compound, space group, theory, long-wave birefringence by independent particles, long-wave refractive index by independent particles
Zn4SbBr5, "Pmm2, #25", "r²SCAN+rVV10 with independent particles and HSE06's gap, at long wavelengths", 0.045, 2.15
β-Li3TaO4, C2/c, "r²SCAN+rVV10 with independent particles and HSE06's gap, at long wavelengths", 0.034, 1.91
BeSn4O2(BO3)2, "P-4, #81", "r²SCAN with independent particles and HSE06's gap, at long wavelengths", 0.172, 2.16
KSnAs, P63mc, "r²SCAN+rVV10 with independent particles and r²SCAN+rVV10's gap, at long wavelengths", 0.427, 3.10
Zn2GeS4, I-4, "r²SCAN with independent particles and HSE06's gap, at long wavelengths", 0.027, 2.37
gallium antimonate, "Cmmm, #65", "r²SCAN+rVV10 with independent particles and HSE06's gap, at long wavelengths", 0.091, 1.94
K3NbSe4, "Pnma, #62", "r²SCAN+rVV10 with independent particles and HSE06's gap, at long wavelengths", 0.046, 2.22
Rb2OTe, P321, "r²SCAN with independent particles and HSE06's gap, at long wavelengths", 0.045, 1.94
BaSn2S5, "Pccn, #56", "r²SCAN+rVV10 with independent particles and HSE06's gap, at long wavelengths", 0.080, 2.51
P4S3, R3m, "r²SCAN+rVV10 with independent particles and HSE06's gap, at long wavelengths", 0.231, 2.42
K4TiSe4, "Pnma, #62", "r²SCAN+rVV10 with independent particles and HSE06's gap, at long wavelengths", 0.017, 2.04
ZnInAsTe, Pmn21, "r²SCAN+rVV10 with independent particles and HSE06's gap, at long wavelengths", 0.016, 3.05